a-Al₂O₃ functionalized with OH at 7.2 groups/nm², surface Al atom (bonded to 5 O, and to N of the adsorbate; 1.8 Å below the adsorbate-free surface's top heavy atom) beside intact adsorbed Mo(NMe2)4, surface coverage 0.90 nm⁻²; r²SCAN+rVV10 (remark: one small patch, and a learned potential made the glass; the surface is metastable, as it has a lower form; at best metastable, as a reacted form is lower); shortest Al–O bond length: 1.83 angstrom; longest Al–O bond: 2.25 angstrom; r(Al_surf–N_ads): 1.99 angstrom
porous OSG (SiCOH) with CH3/Si = 2/3 (Si₂₇C₁₈O₄₅H₅₄ cell), reaction Si-CH3 + HF → Si-F + CH4 of one molecule with one Si-CH3 bond, scission of a representative 1.83 Å bond, with 3 O and 1 C around the attacked silicon and 3 H and 1 Si around the leaving carbon, whose other bonds lie 110°, 110° and 112° from it; r²SCAN on r²SCAN+rVV10 geometries (remark: the same calculation in r2SCAN+rVV10 missed its lab check on reaction energies; the glass is a bond-switching model); ΔE_rxn (vs. free molecule + empty glass, by-product removed to the gas phase, negative = favourable): -1.65 eV
tetragonal (P42/nmc) Hf0.5Zr0.5O2 with Ca on 3.12% of the cation sites and compensating vacancies on 1.56% of the O sites, stress-free, one quasi-random Zr16Hf15CaO63 cell; r²SCAN+rVV10 (remark: not checked against measurements); direction-averaged optical permittivity: 4.88
Ir [Fm-3m], in biaxial tension in (111), equal strains in the plane, free along its normal; r2SCAN (remark: past the first instability in r2SCAN); lowest phonon frequency at 8% biaxial strain (small-supercell wavevectors, translational modes excluded, negative if imaginary): -1.50 THz; lowest phonon frequency at 12% biaxial strain (small-supercell wavevectors, translational modes excluded, negative if imaginary): -3.57 THz
Si(111), with one CH3 on each top Si atom, recoil ejection of Si from the surface, kick along the outward normal to the Si atom, which has 4 Si-Si bonds to the surface and lies 3.09 Å below the highest atom, 1.15 nm² cell at 0 K, one trajectory after a recoil of 16.5 eV; r²SCAN molecular dynamics; upward displacement of the Si atom at 49.76 fs: 3.54 angstrom; upward displacement of the Si atom at 64.76 fs: 4.04 angstrom; upward displacement of the Si atom at 87.26 fs: 4.50 angstrom; upward displacement of the Si atom at 211.76 fs: 5.02 angstrom; upward displacement of the Si atom at 247.76 fs: 5.51 angstrom
ferroelectric orthorhombic HfO₂, Si-H pair (Si_Hf–Hᵢ), charge -1, C1 symmetry, local vibrational mode: the 3rd highest of 6, a bend or wag of H across its bond to Si; r2SCAN; harmonic vibrational frequency shift on substituting ³⁰Si for the defect's ²⁸Si: -2.0 cm⁻¹; harmonic wavenumber shift Δν for ¹⁸O-for-¹⁶O substitution at one oxygen atom 1.64 Å from the defect's silicon: -14.1 cm⁻¹
aqueous cleavage of the Ga-N bond of Ga(OH)2(H2O)-NHGa(OH)2(H2O) (a cluster model of GaN) by oxalic acid, plus 3 explicit H2O, etchant conc. 1 M, route beginning with attachment of the incoming group to the metal; ωB97M-V/C-PCM//B3LYP-D4 (remark: this method missed its lab check; no saddle was found, so a constrained structure stands in for it; includes the metal's uptake of water; the metal may hold too few waters; forms with a further bridge, which can be much lower, were left out); Gibbs free energy of TS3 (Ga-N bond cleavage) relative to the separated reactants at 25 °C: 1.0 kJ/mol
gas-phase dissociative ionization e⁻ + GeF4(PMe3) → GeF3(PMe3) + F⁺ + 2 e⁻; r²SCAN-D4//ωB97X-D3(BJ) (remark: not checked against measurements); 0 K thermochemical limit for the reaction: 22.65 eV
surface-hydroxylated hexagonal La₂O₃(0001) with a rearranged, OH-bearing structure, after replacement of 2.5 × 10¹⁴ OH/cm² with Br, in-plane supercell area: 1.20 nm2; r²SCAN+rVV10 (remark: a rebuilt layer, which a real surface needn't reach); valence band maximum of the slab's upper half relative to vacuum: -6.05 eV; conduction band minimum of the slab's upper half relative to vacuum: -1.89 eV
the aqueous cleavage of the Hf-O bond of HfF3-OSi(OH)3 (a cluster model of a silicate of Hf) by H2O2 (keeping its O-O bond), 3 further explicit waters, etchant at 1 mol/L, a path on which the metal first binds the new group; ωB97M-V/SMD//B3LYP-D4 (remark: this method missed its lab check; includes the metal's uptake of water; the metal may hold too few waters; forms with a further bridge, which can be much lower, were left out); Gibbs free energy change from the separated reactants to the product complex at 25 °C: -67.9 kJ/mol
polar Pca2₁ Hf₀.₅Zr₀.₅O₂ containing Sb on 12.5% of cation sites together with compensating O-site vacancies on 3.12% of O sites, unstressed, one Hf₁₄Zr₁₄Sb₄O₆₂ special quasi-random structure, single-domain, long axis labelled 1, positive 3 along the polarization relative to the fluorite parent phase; PBEsol (remark: not checked against measurements); elastic stiffness constant C11: 281 GPa; elastic stiffness constant C22: 310 GPa; elastic stiffness constant C33: 315 GPa; elastic stiffness constant C23: 107 GPa; elastic stiffness constant C13: 87 GPa; elastic stiffness constant C12: 114 GPa
5L-WSe₂ in the AbA-BcB-AbA-BcB-AbA configuration, site order: bottom to top, uppercase = anion; LDA (remark: not checked against measurements; the LDA lacks long-range dispersion); interlayer binding energy Eb per interface: 12.45 meV/Å²
GaAs, interstitial Mg atom (Mgᵢ), q = +2, no scattering by free electrons or holes; r²SCAN + T-matrix and Boltzmann transport (remark: this method missed its lab check on dopants that give free carriers; the defect's scattering is probably a little low); critical defect concentration for a 10% drop in κL at room temperature: 2.1e+19 per cm³; critical defect concentration for a 50% drop in κL at room temperature: 3.7e+20 per cm³
one F atom replacing one Al atom 4.7 Å under the Al-terminated (001) face of theta-phase CuAl₂, relaxed F position: off-site; RPBE on rescaled rev-vdW-DF2 geometries (remark: the same calculation in rev-vdW-DF2 missed its lab check on pure metals); F-for-Al substitutional energy with μ(F) = E(HF, gas) − ½E(H₂, gas) and μ(Al) = E(solid Al) per atom: 0.58 eV
Al₃Sc [#221], substitutional Mo impurity at the Al site (Mo_Al); PBEsol (remark: not checked against measurements); ΔEf relative to the most stable Mo site (Al-rich limit set by E_f = 0 for a native defect): 1.76 eV; ΔEf relative to the most stable Mo site (Sc-rich limit set by E_f = 0 for a native defect): 0.00 eV; formation energy above that of the most favorable Mo site, for chemical potentials at the middle of their allowed range: 0.07 eV
single Y atom on freestanding monolayer 1H-MoS₂ with a V_Mo defect; r²SCAN+rVV10 (remark: not checked against measurements; a trap on the path costs more to leave; leaving the opening costs more); through-sheet diffusion barrier from where the atom lands: 0.11 eV
Σ59 (7-13)[11-2] symmetric tilt grain boundary in fcc Al; r2SCAN (remark: this method missed its lab check); specific grain boundary energy: 0.649 J m-2; area-normalised excess volume: 0.48 angstrom
gas-phase dissociation SeCl(OEt)⁻ → SeCl⁻ + OEt; ωB97M-V//ωB97X-D3(BJ) (remark: not checked against measurements; a structure keeps a stray imaginary mode); reaction energy for dissociation at 0 K: 1.54 eV
gaseous Ru(allyl)Br⁺, quartet, cation of: (allyl)bromoruthenium; ωB97X-D3(BJ) (remark: a ground state's spin is unsure); energy of zero-point vibrations: 1.955 eV
bare Ru(0001), reaction [C4H9S]* + HfCpCl3 → Cl* + [C4H9S]Hf(C5H5)Cl2 (HfCpCl3 = trichloro(cyclopentadienyl)hafnium) at a full inhibitor layer of butanethiol (bound by BuSH → C4H9S* + ½ H2; 5.7 per nm²), less one molecule per cell,, 1.57 nm² cell; optB88-vdW//r²SCAN+rVV10 (remark: not checked against measurements; from a constrained structure, not a true saddle); energy of the transition state with respect to the separated reactants: 0.94 eV; activation barrier from the adsorbed state: 1.67 eV
gaseous GaF(OH), name: fluoro(hydroxo)gallium; ωB97X-D3(BJ); harmonic normal-mode frequency no. 1 of 6 counted from the lowest: 182 cm⁻¹; harmonic normal-mode frequency no. 2 of 6 counted from the lowest: 329 cm⁻¹; harmonic normal-mode frequency no. 3 of 6 counted from the lowest: 645 cm⁻¹; harmonic normal-mode frequency no. 4 of 6 counted from the lowest: 679 cm⁻¹; harmonic normal-mode frequency no. 5 of 6 counted from the lowest: 807 cm⁻¹; harmonic normal-mode frequency no. 6 of 6 counted from the lowest: 3892 cm⁻¹
cleavage of the Hf–O bond by aqueous HF₂⁻ in the Hf(OH)₃-OHf(OH)₃ cluster model of HfO₂, 1 further explicit water, etchant at 1 mol/L, a path on which the metal first binds the new group; ωB97M-V/SMD//B3LYP-D4 (remark: this method missed its lab check; includes the metal's uptake of water; the metal may hold too few waters; with so few waters the separated reactants lie too high, so the etchant seems too reactive; forms with a further bridge, which can be much lower, were left out); relative electronic energy of the pre-reactive complex (separated reactants set to zero): -85.3 kJ/mol; electronic energy of the first saddle point (Hf–F bond formation) measured from the separated reactants: -84.8 kJ/mol; electronic energy of the first intermediate (bond intact, new non-water ligand on the metal) relative to the separated reactants: -160.0 kJ/mol; electronic energy of transition state 2, where the hafnium–fluorine bond forms, relative to infinitely separated reactants: -135.1 kJ/mol; electronic energy of IM2 (uncleaved, with a new non-water group attached to the metal) relative to the sum of the isolated reactant energies: -221.0 kJ/mol; third-step (H transfer) transition-state electronic energy relative to the reactants at infinite separation: -152.7 kJ/mol
a-InGaZnO₄, Zn atom (neighbours O at 1.90, 1.91, 1.99 and 2.03 Å; nearest metal Zn at 2.86 Å; 4.37 Å from the defect) at an O vacancy holding two H (charge +1; as two H on metals; the missing O was bonded to 3 In and 1 Zn; nearest metals Zn at 1.7 Å, In at 2.3 Å, In at 2.3 Å, In at 2.5 Å and Zn at 3.0 Å); r2SCAN (remark: a learned potential made the glass; the structure isn't a minimum in HSE06; the isotropic part lacks core polarization; this form is never the stable one in HSE06); isotropic value of the ⁶⁷Zn hyperfine A tensor: 6.5 MHz; ⁶⁷Zn hyperfine principal value (smallest in magnitude): 5.3 MHz; ⁶⁷Zn hyperfine principal value (intermediate in magnitude): 5.7 MHz; ⁶⁷Zn hyperfine coupling Azz (largest-magnitude principal value): 8.3 MHz
gas-phase reaction AlCl2Br → AlClBr + Cl; ωB97M(2)//PBE0-D3(BJ) (remark: not checked against measurements); BDE at 298 K: 476.7 kJ/mol